DFT results

formula  symmetry  system  functional  remark  result  observed
SrCrCoPdP3  Cmcm  -  r2SCAN  -  net moment 0.00 μB/atom  -
AuRhGe2S6  P2_1/c  -  r2SCAN+rVV10  -  energy of formation -0.43 eV/atom  -
GdBrCl  R3m  -  r2SCAN+rVV10  -  gain of a spin spiral over the lowest collinear order 0.0 meV per magnetic atom; twist of the spin spiral 0 ° per nm; angle from collinear of the spiral's nearest spins that turn 0.00 °  -
rock-salt MnO  -  double counting: following, kelvin: 600  PBEsol+DMFT at 600 K  -  magnetic ions' share of the states at the poorer edge of the gap by DMFT, taken as 0 if there is no gap or a wide band sets it 0.00 %  -
Tc2ZnSi3  Amm2  -  HSE06  -  theoretical least direct gap 1.31 eV  -
CuBSeS  Cc  (221) surface  r2SCAN  -  surface energy 0.41 J/m2  -
AlTiSe3  P21/m  -  r2SCAN+rVV10  -  volume 23.0 Å³/atom  -
TiVS2  P-3m1  double counting: fixed, kelvin: 600  r2SCAN+DMFT at 600 K with a fixed double counting  -  magnetic ions' share of the states at the poorer edge of the gap by DMFT, taken as 0 if there is no gap or a wide band sets it 0.00 %  -
Li2Lu3Si3  Cmcm  -  r2SCAN  -  net moment 0.12 μB/atom  -
FeB2  P2_1/m  -  r2SCAN  the magnetic order is undecided  net moment 0.00 μB/atom  -
Bi2Pa2NpHfO12  Cm  -  HSE06  -  energy of formation -2.98 eV/atom  -
Sc2Si  Pnma  -  r2SCAN  -  net moment 0.61 μB/atom  -
V2O5  I-42d  -  r2SCAN+rVV10  -  density 3.26 g/cm³; cohesive energy 5.50 eV/atom  V2O5 (Pmmn): density 3.357 g/cm³; V2O5 (orthorhombic, Pmmn): cohesive energy 3802 kJ/mol (atomization energy at 0 K)
CuRuO2  P2_1/m  -  r2SCAN  -  theoretical band gap 0.56 eV  -
ZrNb2Fe4Co  R3m  (02-21) facet  r2SCAN  -  surface energy 2.48 J/m2  -
CoFeSc2GaO7  P6_3mc  -  r2SCAN+U  -  net moment 0.00 μB/atom  -
NaReO3  P4/mbm  -  HSE06  -  density 7.66 g/cm³  -
FeIn2SiSe6  P2_12_12  -  r2SCAN+rVV10  -  largest atomic moment 3.32 μB; magnetisation 0.00 T; lead of parallel spins over the best other order -10 meV per magnetic atom  -
Mn4IrPd3  I4mm  -  r2SCAN  -  shear modulus 67 GPa; Young's modulus 173 GPa  -
Rb2CuFeCl6  Fm-3m  -  r2SCAN+U+rVV10  -  bulk modulus 42 GPa  -
Ti2SiN4  P-42m  -  r2SCAN  -  density 3.49 g/cm³; energy above competing phases 357 meV/atom; cohesive energy 5.95 eV/atom  -
NaAgF4  I4/mcm  (112) surface  r2SCAN  -  surface energy 0.34 J/m2  -
K3CoFe3O8  P1  -  HSE06  -  energy of formation -1.61 eV/atom  -
Mn4Rh3Pt  P4/mmm  (101) facet  r2SCAN  -  surface energy 2.17 J/m2  -
B6C2F12  R-3  -  HSE06+D3  -  theoretical least direct gap 8.40 eV; density 2.02 g/cm³; energy above competing phases 54 meV/atom  -
CoSiTe3  R-3  spin-restricted  r2SCAN+rVV10  -  volume 25.4 Å³/atom  -
Mg3B2N4  P4_2/nnm  -  r2SCAN  -  energy of formation -0.99 eV/atom  -
MgFeCu2  Cm  -  r2SCAN  -  energy of formation -0.05 eV/atom  -
Na2TeI6  P312  -  r2SCAN+rVV10  -  shear modulus 4 GPa; Young's modulus 11 GPa  -
MnCuZnP2  Pmc2_1  -  r2SCAN+rVV10  -  energy of formation -0.23 eV/atom  -
MgSn2VO6  R3  start: HSE06  G₀W₀@HSE06  -  band gap by G0W0 from HSE06 1.67 eV; least direct gap within one spin by G0W0 from HSE06 1.68 eV; splitting of the conduction edge between the spins by G0W0 from HSE06 0.00 eV; splitting of the valence edge between the spins by G0W0 from HSE06 0.00 eV  -
MgPtMoO6  Pna2_1  -  r2SCAN  -  volume 11.1 Å³/atom  -